compound	space group	case	method	remark	result	experiment
NbPt2	Immm	(001) surface, 8.5 Å film	LDA	-	computed bandgap 0.0 eV	-
In2NbVO6	R-3	-	PET-OMat-S (machine-learned potential)	doubtful: it relaxed to a cell whose proportions differ from the given one's by over 8%	Voigt–Reuss–Hill shear modulus 50.95 GPa; Hill-averaged Young's modulus 132.9 GPa; highest phonon frequency at q = 0 for the cell used in the calculation 543.6 cm⁻¹; ΔE_mix vs. R3c InVO3 and R3c InNbO3 106.2 meV per atom	-
Cu (copper)	-	(001) surface plane, 14.5 Å film	PBEsol	-	computed bandgap 0.0 eV	bulk Cu (Fm-3m): band gap 0 eV (a metal, no gap)
Cd2SSe	P3m1	(11-20) surface, 8.6 Å film	HSEsol	-	ionization energy 6.7 eV	-